DFT results

HgCuSbSe3 (#9) was studied in r²SCAN+rVV10, where its bulk elastic modulus equals 35 GPa.
cadmium germanium nitride (#92) was studied in r²SCAN+rVV10, where its bulk elastic modulus equals 159 GPa.
Mo2O2BrCl5 (#4) was studied in r²SCAN+U+rVV10, where its bulk elastic modulus equals 17 GPa.
Within PBEsol, CoYC (#131) is found to have a bulk elastic modulus of 151 GPa.